DFT results

Cs₂TiF₄Cl₂ [C2/m], point defect S_Cl, 1/8 substitution by PBEsol (remark: doubtful: the cells may differ in a second way, such as a distortion that only some of them made, so their differences needn't come from the stated change) → lattice constant a 11.18 Å, lattice constant b 6.814 Å, lattice constant c 7.372 Å, change in volume per atom 7.080 %
Ti₆Co₇Al₁₆ [Fm3̄m] by r2SCAN → lattice constant a 11.68 Å
CsMnO₆At [P312] by r2SCAN → lattice constant a 5.185 Å, lattice constant c 6.842 Å
CsC₂N₂I₃ [Pmmn], point defect Si_N, 1/8 substitution by r2SCAN → lattice constant a 6.823 Å, lattice constant b 16.57 Å, lattice constant c 4.755 Å, mean distance from the doped site to its nearest neighbour 1.689 Å, change in volume per atom 2.138 %
ZnGa2SSe3 [P1], Li substituting for Zn, 1 in 5 by r2SCAN → lattice constant a 5.508 Å, lattice constant b 5.531 Å, lattice constant c 6.613 Å, mean distance from the doped site to its 4 nearest neighbours 2.486 Å, change in volume per atom 0.114 %
Zn2SnSe4 [I-4], Pb substituting for Sn, 1 in 5 by r2SCAN → lattice constant a 5.640 Å, lattice constant c 11.35 Å, mean distance from the doped site to its 4 nearest neighbours 2.656 Å, change in volume per atom 0.565 %
Zr₆B₂CS₃ [P1̄], point defect Se_S (site 1 of 2), 1/9 substitution by r2SCAN → lattice constant a 3.508 Å, lattice constant b 7.337 Å, lattice constant c 8.140 Å, mean distance from the doped site to its 6 nearest neighbours 2.756 Å, change in volume per atom 0.795 %
YCu2Al3 [P6/mmm], Hf substituting for Y, 1 in 6 by r2SCAN → lattice constant a 5.296 Å, lattice constant c 4.004 Å, mean distance from the doped site to its 18 nearest neighbours 3.176 Å, change in volume per atom -1.315 %
NbMo₃Al₂C₂ [P3m1], point defect Si_Al (next to 6 Al, 3 Mo and 3 Nb), 1/8 substitution by r2SCAN → lattice constant a 3.039 Å, lattice constant c 13.46 Å, mean distance from the doped site to its 12 nearest neighbours 2.889 Å, change in volume per atom -0.725 %
Mg₆CdZnS₈ [P4/mmm], point defect As_S (next to 6 Mg), 1/16 substitution by r2SCAN → lattice constant a 5.261 Å, lattice constant c 10.47 Å, mean distance from the doped site to its 6 nearest neighbours 2.680 Å, change in volume per atom 1.438 %
Cd₄ZnS₅ [R3m] by HSE06 → lattice constant a 4.092 Å, lattice constant c 50.40 Å, density 4.604 g/cm³, mean distance to the nearest neighbour 2.486 Å, shortest distance between two atoms 2.342 Å
Li2HfF6 [P-31m] by HSE06 → lattice constant a 4.986 Å, lattice constant c 4.649 Å; vs observed: a = 4.969, c = 4.637 Å (Li2ZrF6 type)